When alpha-Ti (P6_3/mmc, No. 194) is calculated with PBEsol+SOC, the density of states within about 0.2 eV of the Fermi level is 1.047 states/eV per atom.

When Ga6P5As (R3, No. 146) is calculated with DFT-PBE, the computed band gap is 1.15 eV.

We ran PET-OMat-S (machine-learned potential) on BaSrZr2O6 (Fm-3m, No. 225) and found that its volume is 14.9 Å³ per atom.

We ran DFT-r2SCAN on Nb2Ti3W3N8 (P3m1, No. 156) (under biaxial strain of +3% in the (0001) plane) and found that its density of states within about 0.4 eV of the Fermi level is 0.340 states/eV per atom, its energy relative to the unstrained cell is 39.57 meV/atom and its mean in-plane stress, positive in tension is 19.90 GPa.